Simulation summary

With HSE06, we obtain for GaFe8Li16B7O32 (C2, No. 5) a density ρ of 3.28 g/cm^3 and a decomposition energy ΔEd (compound minus competing phases) of 45 meV/atom.
With r2SCAN, we obtain for TiY2N3 (P-3m1, No. 164) a density ρ of 5.85 g/cm^3, a decomposition energy ΔEd (compound minus competing phases) of 120 meV/atom, a cohesion energy of 6.38 eV atom⁻¹ and a DOS at the Fermi level of 0.25 per eV per atom.
Calculations on Ni2ZrGdAs2 (P-3m1, No. 164) with r2SCAN yield a density ρ of 8.27 g/cm^3, a decomposition energy ΔEd (compound minus competing phases) of 65 meV/atom, a cohesion energy of 5.17 eV atom⁻¹ and a DOS at the Fermi level of 0.42 per eV per atom.
With r2SCAN, we obtain for the (101) surface of Mn3Al2B2 (Cmmm) an E_vac − EF of 4.7 eV.
Calculations on Au2SrS2 (I4_1/amd, No. 141) with r2SCAN (remark: with most of the surface rearranged) yield a proportion of the equilibrium crystal habit covered by {001} faces of 0.6 %.
With r2SCAN, we obtain for Ta4Ca3O12F2 (R-3m, No. 166) an E_f of -3.4 eV atom⁻¹.
Calculations on bismuth diselenide (C2/m, No. 12) with G₀W₀@r²SCAN yield a computed Eg^QP (G₀W₀) of 1.13 eV.
With r2SCAN, we obtain for Ni2RbS2 (I4/mmm, No. 139) an E_f of -0.7 eV atom⁻¹.
With an optimally tuned hybrid with spin-orbit coupling, we obtain for Mg3ZnO4 (Pm-3m) a computed E_gap of 5.7 eV.
With r2SCAN, we obtain for Y15Bi16MoO48 (R3) a modulus of rigidity of 26 GPa and an E-modulus of 67 GPa.
With HSE06, we obtain for CuBiSe2 (Pnma, No. 62) a computed lowest direct bandgap of 1.21 eV and a bandgap calculated with spin–orbit coupling (SOC) of 0.75 eV.
Calculations on ZnCo2O4 (Fd-3m) with r²SCAN, Reuss's bound at 300 K yield a bulk modulus in the Reuss approximation at T = 300 K from the r2SCAN meta-GGA of 221.8 GPa.